First-principles data

Q: What does DFT-r2SCAN give for a (110)-oriented ordered MnGa$_{0.5}$Al$_{0.5}$ surface (space group Pmmm, No. 47) (8.7 Å thick film)?
A: The electronic density of states at the Fermi level N(E$_F$) is 0.460 states/eV per atom and the maximum local spin moment is 3.565 μB.

Task: estimate the PBE+D3(BJ) result for a 2D sheet of Ni$_2$CuI$_6$ (space group C2/m, No. 12) (layer count 2) (remark: not the ground state).
Answer: electronic density of states at the Fermi level N(E$_F$) 0.594 states/eV per atom, DOS spin polarization near E$_F$ 56.84 % and maximum local spin moment 1.154 μB

Q: What does DFT-PBEsol give for the (001) face of Co (cobalt) (space group Fm$\bar{3}$m, No. 225) (14.1 Å thick film)?
A: The electronic density of states at the Fermi level N(E$_F$) is 1.220 states/eV per atom, the DOS spin polarization near E$_F$ is -75.11 % and the maximum local spin moment is 1.881 μB.

Q: What does DFT (LDA) give for a (110)-oriented ordered Ta$_{0.5}$Nb$_{0.5}$Se$_4$ surface (space group P422, No. 89) (12.5 Å thick film) (remark: doubtful)?
A: The electronic density of states at the Fermi level N(E$_F$) is 0.243 states/eV per atom.